Computed values

* VN (P-6m2), dissolved Sn, rich limits set by the pure elements or spontaneous vacancies, ignoring other compounds: optB86b-vdW on r²SCAN geometries (remark: the same calculation in r2SCAN missed its lab check; this route is in doubt) equilibrium activation energy for diffusion by the V vacancy mechanism, relative to its most stable site (V-rich limit) 6.76 eV, equilibrium Ea for N-vacancy-assisted diffusion from the ground-state site, V-rich 7.03 eV, equilibrium Ea for V-vacancy-assisted diffusion from the ground-state site, N-rich 4.02 eV, equilibrium activation energy Q for diffusion via N vacancies in the N-rich limit, measured from its lowest-energy site 15.23 eV